When Li<sub>2</sub>GeSe<sub>3</sub> [Imm2] is calculated with HSE12s+SOC, the computed minimum direct band gap is 1.599 eV and the directionally averaged hole effective mass (harmonic mean) is 0.918 m0. When Ba3O2S [P-3m1] is calculated with r2SCAN meta-GGA, the V/N is 25 Å^3/atom. When intermetallic Pd<sub>2</sub>Au<sub>8</sub>InSn [P-1] is calculated with HSEsol, the V/N is 17 Å^3/atom. When H-phase Ti<sub>2</sub>AlC is calculated with RPA@r2SCAN, the heat of formation is -0.7 eV per atom. When SrMo2Si2C [P4/mmm] is calculated with PET-OMAD-S (machine-learned potential), the elastic constant C<sub>44</sub> is 84.35 GPa, the Hill-averaged Poisson ratio is 0.228, the longitudinal wave speed c<sub>L</sub> in a polycrystal is 6.678 km s⁻¹, the polycrystalline shear wave velocity is 3.966 km s⁻¹ and the Debye temperature from elastic constants is 517.8 K. When intermetallic PdAl<sub>2</sub> [P-62m] is calculated with DFT-LDA (remark: without LO-TO splitting), the top zone-centre optical mode is 369 1/cm. When ZnRhF<sub>6</sub> (zinc rhodium fluoride) [R-3] (+0.8% isotropic strain within the (0001) plane) is calculated with r2SCAN meta-GGA, the maximum spin magnetic moment on a single atom is 0.641 Bohr magnetons, the strain-induced change in total energy is 0.201 meV atom⁻¹ and the direction-averaged in-plane stress σ<sub>ip</sub> (positive for tension) is 0.327 GPa. When Rb<sub>2</sub>CaMgSb<sub>2</sub> (rubidium calcium magnesium antimonide) [P-4m2] is calculated with DFT (PBEsol), the heat of formation is -0.7 eV per atom.